DFT results

trigonal MgZnO2 (P3m1, trigonal), -2.25% biaxial strain in the (0001) plane, other dimensions held by GW (G0W0 from PBEsol) -> calculated VBM–CBM gap 3.77 eV [lab value: Mg0.5Zn0.5O (alloy): band gap 4.5 eV (film, metastable solid solution)]
rhombohedral LaScAl2O6 (R32, rhombohedral) by DFT-PBE (remark: doubtful) -> electron effective mass m* 2.35 m0
tetragonal CaPbTe2 (P4/mmm, tetragonal) by DFT-PBE -> Hill-averaged shear modulus GH 22.30 GPa, Hill Young's modulus EH 56.03 GPa, elastic stiffness constant C11 67.67 GPa, elastic stiffness constant C12 35.96 GPa, elastic stiffness constant C13 10.63 GPa
W by DFT-PBE -> mean density of states in a window of roughly ±0.2 eV centred on EF 0.449 states/eV per atom, mean Fermi speed 7.851 10⁵ m/s, Hill-averaged shear modulus GH 148.8 GPa, Hill Young's modulus EH 383.9 GPa, elastic stiffness constant C11 514.7 GPa, elastic stiffness constant C12 199.6 GPa [lab value: shear modulus 153 GPa (bcc), Young's modulus 406 GPa (bcc, 298 K), C11 523.3 GPa (single crystal, 300 K, adiabatic), C12 205.8 GPa (single crystal, 293 K, ultrasonic)]
rhombohedral Zr3Te2S (R32, rhombohedral), -0.8% biaxial strain in the (0001) plane by BLYP -> atomic volume 23.4 A^3/atom
rhombohedral ScInO3 (R32, rhombohedral), -1% biaxial strain in the (0001) plane by PBE0 -> calculated minimum direct energy gap 5.594 eV
trigonal MnVP2 (P-3m1, trigonal), on the lattice of MnVAs2 by AM05 -> total magnetic moment per atom 0.73 μB per atom
Al2AsSb (P3m1), +3% uniaxial strain along [1-100] by DFT-PBE -> strain energy 6.394 meV atom⁻¹, uniaxial stress σ (positive in tension) 2.542 GPa
Bi3AsSeSTe4, 2D slab by PBE0@PBE (remark: doubtful) -> electron affinity 3.89 eV
willemite-II Si3N4 (I-43d), +0.75% uniaxial strain along [111] by DFT-PBEsol -> strain energy 0.758 meV atom⁻¹, uniaxial stress σ (positive in tension) 3.596 GPa
AgCuSn (I4mm), at 16 GPa by DFT (r2SCAN) -> mean density of states in a window of roughly ±0.2 eV centred on EF 0.235 states/eV per atom, mean Fermi speed 11.38 10⁵ m/s
MgCu4S4Se (R3m) by DFT-PBEsol -> atomic volume 18.5 A^3/atom
orthorhombic Ag5In3Sb4 (Pmm2, orthorhombic) by DFT (LDA) -> atomic volume 22.3 A^3/atom
monoclinic GeSi2N4 (Pm, monoclinic) by DFT-PBEsol (remark: doubtful: it includes the strain energy of another functional's geometry) -> formation energy per atom -0.89 eV per atom
monoclinic GeSi3O8 (P2/m, monoclinic), +2% biaxial strain in the (010) plane, other dimensions held by rigid-ion Morse (force field) -> strain energy 11.86 meV atom⁻¹, average in-plane stress (tensile positive) 10.28 GPa
BiSb3Te6, sheet, +1.5% biaxial strain in its plane by PBEsol+D3(BJ) (remark: doubtful) -> orientationally averaged effective hole mass (harmonic average) 0.552 m0